According to PET-MAD-S 1.6+D3(BJ) (machine-learned potential), AgLaO2 (space group P63/mmc, #194) has a mean lattice thermal conductivity at 300 K of 13.11 W/(m K), a lattice thermal conductivity across the c axis at 300 K of 11.66 W/(m K), a lattice thermal conductivity along the c axis at 300 K of 16.02 W/(m K) and a mean lattice thermal conductivity at 300 K with a single isotope of each element of 13.21 W/(m K).